At the r2SCAN meta-GGA level, IrNdSi3 (No. 107) shows a plasma frequency ωp of 4.01 eV, a root-mean-square Fermi velocity of 6.33 ×10⁵ m/s, a ρλ of 20.5 ×10⁻¹⁶ Ω m², a smallest principal plasma frequency of 3.90 eV, a maximum Drude plasma frequency of 4.07 eV and a resistivity–mean free path product along the best axis of 20.1 ×10⁻¹⁶ Ω m².

According to r2SCAN meta-GGA, ScHfBi (I4/mmm) has a plasma frequency ωp of 3.40 eV, a root-mean-square Fermi velocity of 3.33 ×10⁵ m/s, a ρλ of 15.2 ×10⁻¹⁶ Ω m², a smallest principal plasma frequency of 2.79 eV, a maximum Drude plasma frequency of 3.67 eV and a resistivity–mean free path product along the best axis of 13.3 ×10⁻¹⁶ Ω m².

According to r2SCAN meta-GGA, Sr2YAu4Ga3 (P-4m2) has a plasma frequency ωp of 3.84 eV, a root-mean-square Fermi velocity of 5.49 ×10⁵ m/s, a ρλ of 19.0 ×10⁻¹⁶ Ω m², a smallest principal plasma frequency of 2.85 eV, a maximum Drude plasma frequency of 4.25 eV and a resistivity–mean free path product along the best axis of 15.5 ×10⁻¹⁶ Ω m².

According to r2SCAN meta-GGA, W3VNb4 (No. 47) has a plasma frequency ωp of 5.21 eV, a root-mean-square Fermi velocity of 4.53 ×10⁵ m/s, a ρλ of 9.25 ×10⁻¹⁶ Ω m², a smallest principal plasma frequency of 4.19 eV, a maximum Drude plasma frequency of 6.21 eV and a resistivity–mean free path product along the best axis of 6.89 ×10⁻¹⁶ Ω m².

At the r2SCAN meta-GGA level, AlZnPd4Zr2 (No. 164) shows a plasma frequency ωp of 4.41 eV, a root-mean-square Fermi velocity of 4.53 ×10⁵ m/s, a ρλ of 12.4 ×10⁻¹⁶ Ω m², a smallest principal plasma frequency of 3.93 eV, a maximum Drude plasma frequency of 4.63 eV and a resistivity–mean free path product along the best axis of 11.6 ×10⁻¹⁶ Ω m².

According to r2SCAN meta-GGA, Ba2ScPt4Sn3 (P-4m2) has a plasma frequency ωp of 3.32 eV, a root-mean-square Fermi velocity of 4.71 ×10⁵ m/s, a ρλ of 22.1 ×10⁻¹⁶ Ω m², a smallest principal plasma frequency of 2.12 eV, a maximum Drude plasma frequency of 3.78 eV and a resistivity–mean free path product along the best axis of 17.3 ×10⁻¹⁶ Ω m².

According to r2SCAN meta-GGA, ZnAg6Sb (No. 123) has a plasma frequency ωp of 6.59 eV, a root-mean-square Fermi velocity of 9.78 ×10⁵ m/s, a ρλ of 11.5 ×10⁻¹⁶ Ω m², a smallest principal plasma frequency of 6.46 eV, a maximum Drude plasma frequency of 6.86 eV and a resistivity–mean free path product along the best axis of 11.1 ×10⁻¹⁶ Ω m².

According to r2SCAN meta-GGA, SnAg4Sb (No. 99) has a plasma frequency ωp of 6.01 eV, a root-mean-square Fermi velocity of 9.94 ×10⁵ m/s, a ρλ of 13.9 ×10⁻¹⁶ Ω m², a smallest principal plasma frequency of 5.08 eV, a maximum Drude plasma frequency of 6.43 eV and a resistivity–mean free path product along the best axis of 12.2 ×10⁻¹⁶ Ω m².